DFT (r2SCAN) gives YPdCu2Ga4 (R-3m) an Y 4d PDOS per atom integrated over occupied states of 2.1, a centre of gravity of the occupied Y 4d states with respect to the Fermi energy of -2.25 eV, a Pd 4d PDOS per atom integrated over occupied states of 9.3, a centre of gravity of the occupied Pd 4d states with respect to the Fermi energy of -3.73 eV, a Cu 3d PDOS per atom integrated over occupied states of 9.7 and a centre of gravity of the occupied Cu 3d states with respect to the Fermi energy of -3.53 eV.

r2SCAN+rVV10 predicts that C2H8Br2Si2 (Pbca) has a formation energy from the elements of -0.26 eV/atom.

hybrid DFT (HSE06) predicts that YbTcO3 (R3c) has a computed bandgap of 0.00 eV.

DFT (r2SCAN) predicts that Ru2Pt (I4/mmm) has an absorption cross section per particle volume (C_abs/V) for a small sphere immersed in water, 400 to 700 nm of 6.3 μm²/μm³ and an absorption cross section per particle volume (C_abs/V) for a small sphere immersed in water, 700 to 1350 nm of 1.6 μm²/μm³.

r2SCAN+rVV10 gives Cs2NaAlAs2 (Ibam) a hole mass parallel to the c-axis of 1.2 m0, an a-axis hole effective mass of 1.8 m0 and a mh* (∥ b) of 19 m0.

DFT (r2SCAN) gives Ni2PtZn (I-4m2) an EFG tensor eigenvalue Vzz for Zn of -1.49 ×10²¹ V/m², an asymmetry parameter of the electric field gradient at Zn of 0.00, a magnitude of CQ(Zn) of 4.41 MHz and a highest NQR transition frequency for Zn of 1.32 MHz.

DFT (r2SCAN) gives NaCe3S6 (Cmc2_1) an average QTAIM atomic volume of Na of 9.6 Å³, an average QTAIM atomic volume of Ce of 19.1 Å³ and an average QTAIM atomic volume of S of 29.8 Å³.

DFT (r2SCAN) gives CuRhTeO6 (P-31c) a logarithmic derivative of the magnetic moment with respect to volume of 0.03 and a bulk modulus (K) of 134 GPa.